Compound & Symmetry & Case & Theory & Result \\
\hline
BaAg2SiTe4 & I222 & - & r2SCAN+rVV10 & V/N 31.5 A^3/atom \\
titanyl sulfate & Pnma & - & HSEsol & computed energy gap 3.78 eV \\
Ni$_4$Pr$_3$Ge$_4$ & Immm & - & DFT (r2SCAN) & min. mode Gruneisen parameter at Γ (wavenumbers over 50 cm⁻¹) 1.38; Grüneisen constant of the highest-wavenumber vibration at the Brillouin zone centre 1.75; pressure coefficient of the highest zone-center phonon frequency 4.38 cm⁻¹ per GPa; frequency of the highest optical mode at q = 0 neglecting LO–TO splitting 269 cm⁻¹; Raman pressure coefficient ∂ω/∂p (highest-frequency Raman line) 4.20 cm⁻¹ per GPa; bulk modulus from hydrostatic compression 108 GPa \\
SrTiB$_2$O$_6$ & R$\bar{3}$ & - & DFT (r2SCAN) & V/N 11.3 A^3/atom \\
Ca$_4$K$_2$Si$_8$O$_{21}$ & P$\bar{1}$ & - & r2SCAN, from the elastic constants & v$_L$ (polycrystal) 6.79 km s⁻¹; polycrystalline transverse sound velocity 3.87 km s⁻¹; Debye temperature (T$_D$) derived from the elastic tensor 532 K \\
Zr$_2$NiN$_2$ & I4/mmm & - & r2SCAN, from the optical spectrum & Drude plasma frequency 4.79 eV \\
ZnPd$_3$ & P4/mmm & - & DFT (r2SCAN) & net magnetization 0.00 μB/atom \\
Mg$_6$Se$_5$S & C2/m & - & phonons at Γ and the response to a field (r2SCAN) & relative permittivity ε$_r$ (static, AMSET input) 16.8; effective phonon energy for polar optical scattering 40 meV \\
Sn$_2$GeO$_6$ & P4$_2$/mnm & temperature: 300, mass of: Ge, mass: 47.9 & Boltzmann equation in the hybrid HSE06, with Ge's mass set to 47.9 & ⟨κ$_l$⟩ (300 K, BTE, HSE06, one element assigned a different mass) 28.60 W/m·K; phonon thermal conductivity κ$_{ph}$ in the best heat-conducting direction at 300 K from HSE06 Boltzmann transport, with the mass of one atomic species altered 31.74 W/m·K; phonon thermal conductivity κ$_{ph}$ in the lowest-κ direction at 300 K, from the Boltzmann equation with the HSE06 hybrid functional and a modified mass for one element 27.03 W/m·K; lattice thermal conductivity anisotropy ratio κ$_{max}$/κ$_{min}$ at 300 K (BTE, HSE06, one element's mass changed) 1.17; directionally averaged lattice thermal conductivity of the isotopically pure crystal at 300 K from the Boltzmann transport equation using HSE06, with an altered atomic mass for one element 29.83 W/m·K; average phonon linewidth-to-frequency ratio at 300 K from the HSE06 Boltzmann transport equation with the mass of one element altered 0.84 % \\
rhombohedral ordered PrTe0.5S0.5 & R3m & - & r2SCAN+rVV10 & E$_{form}$ -2.03 eV atom⁻¹ \\
V2NiGa & Immm & - & DFT (r2SCAN) & maximum atomic magnetic moment μ$_{max}$ 1.15 μ_B; magnetization 0.00 T; abs((N_↑ − N_↓)/(N_↑ + N_↓)) at E$_F$ 0.00 %; E(lowest non-FM order) − E(FM) -40 meV per magnetic atom \\
VSe$_5$ & P$\bar{1}$ & - & r2SCAN+rVV10 & D$_{calc}$ 4.50 g cm⁻³; signed distance to the hull of all other phases (positive above) 53 meV/atom; cohesive energy per atom 3.45 eV atom⁻¹ \\